At the PBEsol on rescaled r2SCAN geometries level, an additional B atom in a-Ti42Si8N50 (in one cell, at the highest saddle of the easiest endless path, with nearby atoms N 1.50, N 1.55, Ti 2.24, Ti 2.44, Ti 2.44, Ti 2.46, Ti 2.83 Å away, without zero-point energy) (remark: not checked against measurements; an unconverged hop may be higher; for H in metallic glasses such barriers are mostly above the measured ones; a learned potential made the glass) shows an activation energy of permeation (per atom, from α-rhombohedral B) of 1.37 eV and an activation energy of diffusion of 2.49 eV.
At the PBEsol ΔSCF on HSE06 geometries level, an O atom (bonded to 1 H at 0.97 Å and 3 In at 2.11 to 2.35 Å; bonded to the added H; 2.3 Å into the amorphous In2O3 from the interface) at an O vacancy with added NH (charge +5; spin moment 1 μB; 1.3 Å into the amorphous In2O3 from the interface) in a stack of a-HfO2/a-In2O3 stack (remark: atoms' shifts narrowly missed their lab check; one small model of the interface; includes a wider rearrangement of the stack; atoms move off their sites; the passivant doesn't stay bonded at the defect) shows an initial-state part of the O 1s shift (relative to the mean line inside the amorphous In2O3 without the defect) of 1.37 eV and a final-state (screening) part of the O 1s shift (relative to the mean line inside the amorphous In2O3 without the defect) of 0.83 eV.
According to LAK on r2SCAN geometries, an O atom (neighbours Ga at 1.86 Å (which has 4 O), Zn at 2.02 Å (4 O), In at 2.24 Å (5 O), In at 2.43 Å (6 O); 2.14 Å from the defect) at an O vacancy (charge +2; the missing O was bonded to 2 In and 1 Ga; nearest metals In at 2.0 Å, Ga at 2.1 Å, In at 2.7 Å, Zn at 3.1 Å and Ga at 3.1 Å) in a-InGaZnO (In:Ga:Zn = 4:1:1) (remark: such values missed their lab check; a learned potential made the glass) has a quadrupole coupling C_Q of ¹⁷O of -2.09 MHz and a field-gradient asymmetry η of 0.86.
According to DD-RSH-CAM, Pb_{Mg} in ordered Mg0.5Zn0.5O in Pmc2_1 (chemically ordered alloy) has a zero phonon line (hole capture at charge +1) of 2.88 eV, a relaxation energy (hole capture at charge +1) of 1.19 eV, a mean phonon energy (hole capture at charge +1) of 65 meV, a lower bound on the Huang Rhys factor (hole capture at charge +1) of 18.4, a classical barrier to nonradiative capture (hole capture at charge +1) of 0.60 eV and an emission peak if radiative (hole capture at charge +1) of 1.69 eV.
At the r2SCAN+rVV10 level, monoclinic (P21/c) HfO2 with Eu on 18.8% of the cation sites and compensating vacancies on 4.69% of the O sites (stress-free, one quasi-random Hf26Eu6O61 cell) shows a monoclinic angle of 98.4 degrees and a volume per cation site of 35.65 Å³.
At the PBEsol on HSE06 geometries level, the V_{In}–H_{i} center in InP (charge -1, spin 1/2, about Cs symmetry, nucleus: In with 4 P at 2.55 to 2.57 Å, 2.56 Å from the atom with the most spin) shows a net spin on the atom (in its Voronoi cell) of 0.004 electrons.
At the r2SCAN on HSE06 geometries level, the Be_{Al}–Si_{Al} center in AlN (charge +1, spin 1/2, about Cs symmetry, nucleus: Al with 4 N at 1.89 to 1.90 Å, 2.84 Å from the atom with the most spin) (remark: the isotropic part lacks core polarization) shows an isotropic ²⁷Al hyperfine coupling a of 7.16 MHz and an axial ²⁷Al hyperfine coupling b (A∥ = a + 2b) of 0.39 MHz.
According to r2SCAN+rVV10, a surface Al atom (bonded to 6 Al, and to C and Co of the adsorbate; 0.3 Å above the adsorbate-free surface's top heavy atom) beside the adsorbed product of the step Co(C5H5)(CO)* → Co(C5H5)* + CO* (earlier: CoCp(CO)2 dissociates at its bond to CO) on clean Al(111) (at a coverage of 0.91/nm²) (remark: the product may have lower forms) has a shortest bond length Al-Al of 2.68 Å, a longest bond length Al-Al of 2.98 Å, a bond length Al-C (to the adsorbate) of 2.16 Å and a bond length Al-Co (to the adsorbate) of 2.61 Å.
At the r2SCAN with HSE06 band edges level, La_{In} in ordered In0.5Al0.5P in P-4m2 shows an only stable charge of 0.00 e.
According to r2SCAN+rVV10, the ligand transfer F* + B(CH3)3 → CH3* + BF(CH3)2, which hands CH3 to a top Al atom (originally bonded to 2 O and 2 F) on fluorinated α-Al2O3(0001), θ(F) = 10.2 nm⁻² (periodic surface cell, 1.37 nm² in area) (remark: not checked against measurements; the starting site has a lower form) has an adsorption energy before reaction (negative if bound) of -0.40 eV, a reaction energy (from the separated reactants to the separated products) of 0.10 eV, a reaction energy (from the separated reactants to the adsorbed products, before desorption) of -0.23 eV and a desorption energy of the gaseous product of 0.32 eV.
According to r²SCAN, Pd migration by the vacancy mechanism in NbC in Fm-3m (on C's site, paired with a vacancy of C) (remark: not checked against measurements; activation energies built on it missed their lab check) has a migration barrier (in all three dimensions) of 3.07 eV and a top of the highest hop in which the guest moves (above the lowest guest-vacancy pair) of 2.48 eV.
According to r²SCAN, near-interface V_Ge in a SiO2/Si0.5Ge0.5(001) stack (Si0.5Ge0.5 strained to the Si lattice) (2.0 Å into the Si0.5Ge0.5 from interface 2, site bonded to 1 Ge + 3 Si, E_F at the Si0.5Ge0.5 VBM, vs. Ge) (remark: one site in one model; the defect moves or rebonds away from this site; includes a wider rearrangement of the stack; not converged with the cell's size; not checked against measurements) has a formation energy (charge 0) of 2.16 eV and a formation energy (charge -1) of 2.85 eV.
At the PBEsol at r2SCAN's lattice level, the Si_{Ga}–V_{As} center in AsGa (Cs-symmetric defect, net charge 0) shows a mean distance from Si to 3 As neighbours (for the defect's Si, 64-site cell, one k-point) of 2.469 Å.
At the LAK on r2SCAN geometries level, an O atom (bonded to 4 In; 2.73 Å from the defect) at an O vacancy holding one H (charge +1; as H on metal; the missing O was bonded to 4 In; nearest metals In at 1.9 Å, In at 2.2 Å, In at 2.2 Å, In at 2.7 Å and In at 3.4 Å) in amorphous In2O3 (remark: such values missed their lab check; a learned potential made the glass) shows a quadrupole coupling C_Q of ¹⁷O of -1.14 MHz.
At the PBEsol ΔSCF on r2SCAN+rVV10 geometries level, an O atom (in C8H19O3Ti; bonded to H and Ti, and to Ti of the surface; donating an H bond to O) of the adsorbed product of the step O-Ti(OtBu)3* + H2O → O-Ti(OH)(OtBu)2* + tBuOH (earlier: Ti(OtBu)4 binds at O-H and loses OtBu as tBuOH) on hydroxylated anatase TiO2(001), with 4.7 terminal OH per nm² (coverage 0.78 per nm²) (remark: its lab check passed, but had no case like this; the real surface's full reconstruction is left out; the product may have lower forms) shows a core-level O 1s binding energy (from the vacuum level of the adsorbate-free surface, calibrated to one measured line) of 536.82 eV and a core-level O 1s binding-energy shift (relative to the substrate's own line) of 1.14 eV.
According to ωB97X-D3(BJ), the gas-phase protolysis Al(C2H5)3 + HBr → Al(C2H5)2Br + C2H6 has an activation entropy at 298 K and 1 bar (from separated reactants, singlet path) of -147.1 J/(mol K) and a zero-point contribution to the activation enthalpy (from separated reactants, singlet path) of 4.0 kJ/mol.
According to rev-vdW-DF2//r2SCAN+rVV10, amorphous Ta2O5 bearing 4.7 OH per nm², with adsorbed PH3 (molecular adsorption, coverage 0.79 nm⁻²) (remark: not checked against measurements; one small patch, and a learned potential made the glass; the surface is metastable, as it has a lower form) has an adsorption energy (negative if bound) of -0.51 eV.
According to r²SCAN, an O atom (bonded to 1 Ga and 2 Zn; 3.15 Å from the defect) at an O vacancy holding one H (charge +1; as H on metal; the missing O was bonded to 2 In and 2 Zn; nearest metals Zn at 1.9 Å, Zn at 1.9 Å, In at 2.1 Å, In at 2.5 Å and Zn at 3.7 Å) in a-InGaZnO (In:Ga:Zn = 3:1:1) (remark: such values missed their lab check; a learned potential made the glass) has a quadrupole coupling C_Q of ¹⁷O of 5.25 MHz and a field-gradient asymmetry η of 0.56.
According to r2SCAN+rVV10, the ligand transfer F* + AlH(CH3)2 → H* + AlF(CH3)2, which hands H to a top Zr atom (originally bonded to 5 F and 3 O) on fluorinated monoclinic ZrO2(-111), with 18.0 F per nm² (1.33 nm² cell) (remark: the product has a lower form; the starting site has a lower form; the surface is metastable, as it has a lower form) has a length of the new H-Zr bond in the product of 2.06 Å.
According to r2SCAN molecular dynamics, the recoil ejection of SiF2 from the surface of α-cristobalite SiO2(101) with 4.9 F per nm², then modified (O replaced by 2 F: 0.6 per nm²) (T = 0 K, supercell area 1.63 nm², outward normal recoil of the whole SiF2 species, with its Si atom 1.00 Å deeper than the topmost atom and 2 Si–O bonds to the surface) (remark: not checked against measurements) has an outward kinetic energy left to the SiF2O once it has escaped (estimated after a recoil of 17.87 eV) of 0.41 eV and an outward kinetic energy left to the SiF2O once it has escaped (estimated after a recoil of 18.85 eV) of 1.33 eV.
According to r²SCAN, an O atom (bonded to 2 Ga and 1 Zn; 3.48 Å from the defect) at interstitial H (charge +1; as a hydroxyl; nearest metals Zn at 2.4 Å, Zn at 2.5 Å, Zn at 2.6 Å, Zn at 3.2 Å and Zn at 3.2 Å) in amorphous Ga-Zn oxide (Ga:Zn = 1:2) (remark: such values missed their lab check; a learned potential made the glass) has a quadrupole coupling C_Q of ¹⁷O of 5.37 MHz and a field-gradient asymmetry η of 0.19.
At the G0W0@ωB97X-D3(BJ)//ωB97X-D3(BJ) level, gaseous Si(tBu)Cl3 (name: (tert-butyl)trichlorosilane) shows a binding energy of occupied level 1 (counted from the highest, with levels of like energy grouped) of 10.8 eV, a binding energy of occupied level 2 (counted from the highest, with levels of like energy grouped) of 11.7 eV, a binding energy of occupied level 3 (counted from the highest, with levels of like energy grouped) of 12.0 eV, a binding energy of occupied level 4 (counted from the highest, with levels of like energy grouped) of 12.3 eV, a binding energy of occupied level 5 (counted from the highest, with levels of like energy grouped) of 12.7 eV and a binding energy of occupied level 6 (counted from the highest, with levels of like energy grouped) of 13.1 eV.
According to LC-ωPBE-D3(BJ)/SMD//B3LYP-D4, Si–O bond cleavage in SiF3-OSi(OH)3 (a cluster model of SiO2) by HF2⁻ in aqueous solution (no further explicit solvent waters, etchant at 1 M, associative pathway) (remark: this method missed its lab check; with so few waters the barrier may be far off) has a Gibbs energy barrier at 25 °C (largest rise from the reactants or any minimum reached first) of 57.8 kJ/mol and a log10 of the Eyring rate per bond in s⁻¹ (25 °C, 1 mol/L of etchant) of 2.7.
At the r²SCAN level, Co diffusion along the coincidence interface of Cu(111) with Si-terminated 3C-SiC(111) (matched at 13:9 surface cells, rotated by 13.9°, SiC strained by -1.4% and -1.4%) (remark: this method missed its lab check; an idealized interface) shows a migration barrier of the pair of substitutional Co and a vacancy on Cu sites (along [-101]) of 1.03 eV, a migration barrier of the pair of substitutional Co and a vacancy on Cu sites (along [1-21]) of 1.03 eV, a migration barrier of the Co interstitial or interstitialcy (along [-101]) of 1.24 eV and a migration barrier of the Co interstitial or interstitialcy (along [1-21]) of 1.24 eV.